Crystal; Space group; Functional; Result
B8O; C2/m; r2SCAN + SOC; r²SCAN bandgap including SOC 2.59 eV
V2O3F; Imma; r2SCAN+U; "elastic constant C44 43.1 GPa; elastic constant C55 100 GPa; elastic constant C66 94.3 GPa"
Sc2H3P3O9; P6_3/m; r2SCAN; energy separation between the two highest valence bands 0.00 eV
RbAs2F7; P1; r2SCAN; "F 2p orbital occupancy per atom 5.6; occupied F 2p band center relative to the valence band maximum -3.28 eV"
RhPt6Ga; Fmmm; r2SCAN; "Ga 4p orbital occupancy per atom 2.2; centroid of the occupied Ga 4p PDOS (EF = 0) -4.74 eV"
Co3Fe5; Cmmm; r2SCAN; "Re(ε) at 633 nm -0.82; absorptive part ε2 of the complex permittivity for 633 nm light 19"
Ta2LaO6; C2/m; r2SCAN; "interband imaginary permittivity ε″ at 3 eV 1.2; interband imaginary permittivity ε″ at 5 eV 1.2"
VAg2BaSeS3; P1; r2SCAN; "K/G 2.45; vl 3.41 km/s; shear wave velocity 1.75 km/s; average sound velocity 1.96 km/s; Debye temp. 202 K; glass limit of κ_lat 0.46 W m⁻¹ K⁻¹"